Simulation summary

r2SCAN-D4/SMD//B3LYP-D4 gives the aqueous cleavage of the Si-O bond of SiH-O at a corner of the cage Si4O6, whose other corners bear H (a cluster model of hydrogen silsesquioxane) by H3PO4 (1 M etchant, 3 more waters treated explicitly, associative channel) (remark: this method missed its lab check) an activation free energy at 25 °C (largest rise from the reactants or any earlier minimum) of 34.3 kJ mol⁻¹ and a log10 of the Eyring rate constant per bond (s⁻¹) at 25 °C and 1 M etchant of 6.8.
LC-ωPBE-D3(BJ)/SMD//B3LYP-D4 predicts that the cleavage of the Ga–P bond by aqueous HF2⁻ in the Ga(OH)2(H2O)-PH2 cluster model of GaP (3 extra explicit H2O, [etchant] = 1 M, incoming ligand coordinates to the metal first) (remark: this method missed its lab check; the metal has fewer neighbors than in many solids, so may react far more easily than its film; the metal may hold too few waters; ωB97M-V's barriers on metals are below measured ones) has an effective activation Gibbs energy at 25 °C (maximum rise above the lowest preceding minimum, reactants and off-path minima included) of 60.5 kJ mol⁻¹ and a log10 of the Eyring rate constant per bond (s⁻¹) at 25 °C and 1 M etchant of 2.2.
ωB97M-V/C-PCM//B3LYP-D4 gives the aqueous cleavage of the Hf-O bond of Hf(OH)3-OY(OH)2(H2O) (a cluster model of doped or mixed HfO2) by HF (3 extra explicit H2O, [etchant] = 1 M, incoming ligand coordinates to the metal first) (remark: this method missed its lab check; the metal has fewer neighbors than in many solids, so may react far more easily than its film; the metal may hold too few waters; ωB97M-V's barriers on metals are below measured ones; forms with a further bridge, which can be much lower, were left out) an activation free energy at 25 °C (largest rise from the reactants or any earlier minimum) of 68.8 kJ mol⁻¹ and a log10 of the Eyring rate constant per bond (s⁻¹) at 25 °C and 1 M etchant of 0.7.
ωB97M-V/C-PCM//B3LYP-D4 predicts that the aqueous cleavage of the Ga-O bond of Ga(OH)2(H2O)-OZn(OH)(H2O)2 (a cluster model of an oxide of In, Ga, Zn or Sn, such as IGZO or ITO) by acid hydrolysis with H3O⁺ (with 3 extra water molecules treated explicitly, 1 mol L⁻¹ etchant, via hydrolysis) (remark: this method missed its lab check; the metal has fewer neighbors than in many solids, so may react far more easily than its film; the metal may hold too few waters; ωB97M-V's barriers on metals are below measured ones; forms with a further bridge, which can be much lower, were left out) has an activation free energy at 25 °C (largest rise from the reactants or any earlier minimum) of 76.1 kJ mol⁻¹ and a log10 of the Eyring rate constant per bond (s⁻¹) at 25 °C and 1 M etchant of -0.5.
ωB97M-V/C-PCM//B3LYP-D4 predicts that the aqueous cleavage of the Zr-O bond of ZrF3-OZr(OH)3 (a cluster model of ZrO2) by HF2⁻ (3 further explicit waters, etchant at 1 mol/L, a path on which the metal first binds the new group) (remark: this method missed its lab check; the metal has fewer neighbors than in many solids, so may react far more easily than its film; the metal may hold too few waters; ωB97M-V's barriers on metals are below measured ones; forms with a further bridge, which can be much lower, were left out) has an activation free energy at 25 °C (largest rise from the reactants or any earlier minimum) of 50.7 kJ mol⁻¹ and a log10 of the Eyring rate constant per bond (s⁻¹) at 25 °C and 1 M etchant of 3.9.
LC-ωPBE-D3(BJ)/SMD//B3LYP-D4 gives the aqueous cleavage of the Si-O bond of Si(OSiH3)2(CH3)-OSiH3 (a cluster model of a low-k organosilicate) by HF with acetic acid (with 3 extra water molecules treated explicitly, 1 mol L⁻¹ preassembled etchant, via an associative pathway) (remark: this method missed its lab check) an activation free energy at 25 °C (largest rise from the reactants or any earlier minimum) of 73.9 kJ mol⁻¹ and a log₁₀(k_TST/s⁻¹) per bond (25 °C, [preassociated etchant] = 1 M) of -0.1.
PBE0-D3(BJ)/SMD//B3LYP-D4 predicts that the aqueous cleavage of the Nb-N bond of NbO(OH)2-NHNbO(OH)2 (a cluster model of the oxidised surface of a nitride of Nb) by OH⁻ (3 further explicit waters, etchant at 1 mol/L, hydrolysis) (remark: this method missed its lab check; the metal has fewer neighbors than in many solids, so may react far more easily than its film; the metal may hold too few waters; ωB97M-V's barriers on metals are below measured ones; forms with a further bridge, which can be much lower, were left out) has an activation free energy at 25 °C (largest rise from the reactants or any earlier minimum) of 44.7 kJ mol⁻¹ and a log10 of the Eyring rate constant per bond (s⁻¹) at 25 °C and 1 M etchant of 5.0.
ωB97M-V/C-PCM//B3LYP-D4 gives Si-H bond cleavage in Si(GeH3)(SiH3)2-H (SiGe cluster model) by aqueous OH⁻ (1 M etchant, 3 more waters treated explicitly, associative channel) (remark: this method missed its lab check) an activation free energy at 25 °C (largest rise from the reactants or any earlier minimum) of 70.1 kJ mol⁻¹ and a log10 of the Eyring rate constant per bond (s⁻¹) at 25 °C and 1 M etchant of 0.5.